Task: estimate the harmonic transition-state theory on rev-vdW-DF2 result for the reaction Ru(hfac)(CO)2* → Ru(hfac)(CO)* + CO* on Ru(0001) (hfac: hexafluoroacetylacetonate) (remark: this method missed its lab check on barriers).
Answer: log10 k_fwd (s⁻¹) at 200 °C 7.9, log10 k_fwd (s⁻¹) at 300 °C 8.8, log10 k_fwd (s⁻¹) at 400 °C 9.5 and lg(k_rev/s⁻¹) at 300 °C, site-normalised, unit coverages 8.2

Task: estimate the harmonic transition-state theory on optB88-vdW//rev-vdW-DF2 result for CH2(ads) → CH(ads) + H(ads) on CoSi2(111) (Si termination, Si precoverage 16.1 nm⁻²) (1.12 nm² cell) (remark: the same calculation in rev-vdW-DF2 missed its lab check on clean surfaces' barriers).
Answer: log10 k_fwd (s⁻¹) at 200 °C -3.6, log10 k_fwd (s⁻¹) at 300 °C -0.6, log10 k_fwd (s⁻¹) at 400 °C 1.4 and lg(k_rev/s⁻¹) at 300 °C, site-normalised, unit coverages 4.2

Task: estimate the harmonic transition-state theory on r2SCAN+rVV10//rev-vdW-DF2 result for MoCl* → Mo* + Cl* on Mo(321) (remark: the same calculation in rev-vdW-DF2 missed its lab check on barriers).
Answer: log10 k_fwd (s⁻¹) at 200 °C 9.7, log10 k_fwd (s⁻¹) at 300 °C 10.2, log10 k_fwd (s⁻¹) at 400 °C 10.6 and lg(k_rev/s⁻¹) at 300 °C, site-normalised, unit coverages 9.5

Task: estimate the harmonic transition-state theory on r2SCAN+rVV10//rev-vdW-DF2 result for BBB(ads) → B2(ads) + B(ads) on Al3Sc(111) with mixed Al/Sc termination (remark: the same calculation in rev-vdW-DF2 missed its lab check on barriers; the surface itself rearranges).
Answer: log10 k_fwd (s⁻¹) at 200 °C 2.6, log10 k_fwd (s⁻¹) at 300 °C 4.5 and log10 k_fwd (s⁻¹) at 400 °C 5.8

Q: What does harmonic transition-state theory on optB88-vdW//rev-vdW-DF2 give for cyclo[CCHCH(O)CHCHCH]_ad + O_ad → cyclo[CCCH(O)CHCHCH]_ad + OH_ad on the (211) surface of Ir (remark: the same calculation in rev-vdW-DF2 missed its lab check on barriers)?
A: The log10 of the forward rate constant in site⁻¹ s⁻¹ at 200 °C and unit coverages is -2.3, the log10 of the forward rate constant in site⁻¹ s⁻¹ at 300 °C and unit coverages is 0.4, the log10 of the forward rate constant in site⁻¹ s⁻¹ at 400 °C and unit coverages is 2.3 and the lg(k_rev/s⁻¹) at 300 °C, site-normalised, unit coverages is 0.0.

Q: What does harmonic transition-state theory on rev-vdW-DF2 give for AlCl3(a) → AlCl2(a) + Cl(a) on the Al-terminated (110) face of Al3Ti (remark: this method missed its lab check on barriers)?
A: The log10 k_fwd (s⁻¹) at 200 °C is 10.2, the log10 k_fwd (s⁻¹) at 300 °C is 10.7, the log10 k_fwd (s⁻¹) at 400 °C is 11.0, the lg(k_rev/s⁻¹) at 300 °C, site-normalised, unit coverages is 11.9 and the log10 of the reaction probability per gas-surface collision at 300 °C is 0.0.

Task: estimate the harmonic transition-state theory on rev-vdW-DF2 result for *CH3O → *CH3 + *O over W(110) (remark: this method missed its lab check on barriers).
Answer: log10 k_fwd (s⁻¹) at 200 °C 2.7, log10 k_fwd (s⁻¹) at 300 °C 4.7, log10 k_fwd (s⁻¹) at 400 °C 6.1 and lg(k_rev/s⁻¹) at 300 °C, site-normalised, unit coverages -10.4

Q: What does harmonic transition-state theory on RPBE//rev-vdW-DF2 give for the elementary step cyclo[CCCH2CHCHCHCH2CH]* → cyclo[CCCH2CHCHCCH2CH]* + H* on the Rh(111) surface?
A: The log10 k_fwd (s⁻¹) at 200 °C is 6.0, the log10 k_fwd (s⁻¹) at 300 °C is 7.2, the log10 k_fwd (s⁻¹) at 400 °C is 8.1 and the lg(k_rev/s⁻¹) at 300 °C, site-normalised, unit coverages is 7.2.

Q: What does harmonic transition-state theory on optB88-vdW//rev-vdW-DF2 give for the fragmentation of SiHN(C(CH3)(NCH(CH3)2))(CH(CH3)2) adsorbed on Cu(111) into the surface species SiH and N,N'-diisopropylacetamidinate (iPr-amd: N,N'-diisopropylacetamidinate) (remark: the same calculation in rev-vdW-DF2 missed its lab check on barriers)?
A: The log10 k_fwd (s⁻¹) at 200 °C is 7.3, the log10 k_fwd (s⁻¹) at 300 °C is 8.2, the log10 k_fwd (s⁻¹) at 400 °C is 8.9 and the lg(k_rev/s⁻¹) at 300 °C, site-normalised, unit coverages is 10.1.

Q: What does harmonic transition-state theory on optB88-vdW//rev-vdW-DF2 give for the reaction AlCpI* → Al(Cp)* + I* on Al-terminated Al3Ta(110) (remark: the same calculation in rev-vdW-DF2 missed its lab check on barriers)?
A: The log10 k_fwd (s⁻¹) at 200 °C is 10.0, the log10 k_fwd (s⁻¹) at 300 °C is 10.5, the log10 k_fwd (s⁻¹) at 400 °C is 10.9 and the lg(k_rev/s⁻¹) at 300 °C, site-normalised, unit coverages is 11.9.

Q: What does harmonic transition-state theory on RPBE//rev-vdW-DF2 give for the elementary step SiCl2OCH(CH2N(CH3)2)(CH3)* → SiCl2* + dmap* over Si-terminated NiSi2(111) (dmap: 1-dimethylamino-2-propoxide)?
A: The log10 k_fwd (s⁻¹) at 200 °C is 4.9, the log10 k_fwd (s⁻¹) at 300 °C is 6.2, the log10 k_fwd (s⁻¹) at 400 °C is 7.2 and the lg(k_rev/s⁻¹) at 300 °C, site-normalised, unit coverages is 6.0.

Q: What does harmonic transition-state theory on rev-vdW-DF2 give for bond scission in SiClI2* yielding SiClI* + I* on Si-terminated TiSi(210) (axes chosen so that b < c < a) (remark: this method missed its lab check on barriers; no saddle, as the path falls straight to the products)?
A: The log10 k_fwd (s⁻¹) at 200 °C is 13.0, the log10 k_fwd (s⁻¹) at 300 °C is 13.1, the log10 k_fwd (s⁻¹) at 400 °C is 13.1 and the lg(k_rev/s⁻¹) at 300 °C, site-normalised, unit coverages is 11.5.